{"compound": "Sc3Rh2", "space_group": "P-3m1", "method": "r2SCAN", "formation energy [eV per atom]": -0.8}
{"compound": "CaLi2Ge", "space_group": "Fm-3m", "method": "HSE06", "remark": "doubtful: it includes the strain energy of another functional's geometry", "formation energy [eV per atom]": -0.5}
{"compound": "NbW2Se6", "space_group": "Cm", "method": "r2SCAN", "remark": "doubtful: it includes the strain energy of another functional's geometry", "formation energy [eV per atom]": -0.7}
{"compound": "Au4Ag3", "space_group": "Immm", "method": "MS-PBEl", "remark": "doubtful: it includes the strain energy of another functional's geometry", "formation energy [eV per atom]": -0.1}
{"compound": "Sn2IrRhBa", "space_group": "P4/nmm", "method": "HSE06", "remark": "doubtful: it includes the strain energy of another functional's geometry", "formation energy [eV per atom]": -0.6}
{"compound": "tolbachite (CuCl2)", "space_group": "C2/m", "system": "sheet, 1 layer", "method": "PET-OMat-S (machine-learned potential)", "remark": "doubtful: it includes the strain energy of another functional's geometry", "formation energy [eV per atom]": -0.7}
{"compound": "Y3Au3Ag3In2Ga", "space_group": "Imm2", "method": "HSE06", "formation energy [eV per atom]": -0.6}
{"compound": "PtRh5", "space_group": "P4/mmm", "method": "r2SCAN", "formation energy [eV per atom]": 0.0}
{"compound": "RuAsSe", "space_group": "P21", "method": "PET-OMat-S (machine-learned potential)", "formation energy [eV per atom]": -0.4}
{"compound": "VTaSe5", "space_group": "Pmn21", "method": "r2SCAN+D3(BJ)", "formation energy [eV per atom]": -0.5}
{"compound": "ordered ReS0.5Se0.5Te", "space_group": "P-1", "method": "r2SCAN", "remark": "doubtful: it includes the strain energy of another functional's geometry", "formation energy [eV per atom]": -0.4}
{"compound": "ordered Al0.5Ga0.5SiO3", "space_group": "P31m", "method": "r2SCAN", "formation energy [eV per atom]": -2.7}
{"compound": "Ti3VC3N", "space_group": "R3m", "method": "HSE06", "remark": "doubtful: it includes the strain energy of another functional's geometry", "formation energy [eV per atom]": -1.1}
{"compound": "PbCd2GeP4", "space_group": "I-4", "method": "HSE06", "formation energy [eV per atom]": 0.0}
{"compound": "Bi2GaZr6", "space_group": "P-62m", "method": "r2SCAN", "formation energy [eV per atom]": -0.5}
{"compound": "Zn2CoSc3", "space_group": "P4/mmm", "method": "BEEF-vdW", "remark": "doubtful: it includes the strain energy of another functional's geometry", "formation energy [eV per atom]": -0.4}
{"compound": "PbLa2O5", "space_group": "Pbam", "method": "MACE-MPA-0 (machine-learned potential)", "formation energy [eV per atom]": -2.6}
{"compound": "Ag2CdGeS4", "space_group": "Pmn21", "method": "HSE06", "formation energy [eV per atom]": -0.4}
{"compound": "Cu2AuPd5", "space_group": "I4/mmm", "method": "PET-OMAD-S (machine-learned potential)", "formation energy [eV per atom]": -0.1}
{"compound": "Sc2HfIr2", "space_group": "P-3m1", "method": "HSE06", "remark": "doubtful: it includes the strain energy of another functional's geometry", "formation energy [eV per atom]": -1.0}
{"compound": "PdNi4Cu4", "space_group": "I4/mmm", "method": "PBEsol", "formation energy [eV per atom]": 0.0}
{"compound": "PtPdGe", "space_group": "P63mc", "method": "PBEsol", "formation energy [eV per atom]": -0.5}
{"compound": "ordered Ca5N2Se0.5S1.5", "space_group": "P1", "method": "vdW-DF3-opt2", "formation energy [eV per atom]": -1.5}
{"compound": "As2O3", "space_group": "C2", "method": "PBEsol+D3(BJ)", "remark": "doubtful: it includes the strain energy of another functional's geometry", "formation energy [eV per atom]": -1.2, "measured": "As2O3 (phase not stated): formation enthalpy = -157 kcal/mol (298 K)"}
{"compound": "GaAuCa", "space_group": "C2/m", "method": "HSE06", "remark": "doubtful: it includes the strain energy of another functional's geometry", "formation energy [eV per atom]": -0.7}
{"compound": "PbSnO3", "space_group": "R3c", "method": "LDA", "formation energy [eV per atom]": -1.7}
{"compound": "W2VGe3Si3", "space_group": "I4mm", "method": "PBEsol", "formation energy [eV per atom]": -0.3}
{"compound": "PtSnZrSe5S", "space_group": "Cm", "method": "r2SCAN+rVV10", "formation energy [eV per atom]": -0.8}
{"compound": "MnRh6CdIn4", "space_group": "Cmmm", "method": "PET-OMat-S (machine-learned potential)", "formation energy [eV per atom]": -0.3}
{"compound": "ordered Mg0.2Cd0.4Hg0.4Te", "space_group": "Imm2", "method": "MS-B86bl", "remark": "doubtful: it includes the strain energy of another functional's geometry", "formation energy [eV per atom]": -0.4}
{"compound": "silver aluminium diselenide (AgAlSe2)", "space_group": "Pna21", "method": "MS-B86bl", "remark": "doubtful: it includes the strain energy of another functional's geometry", "formation energy [eV per atom]": -0.6}
{"compound": "Sc4ZrN4", "space_group": "I4/m", "method": "PBEsol", "formation energy [eV per atom]": -1.8}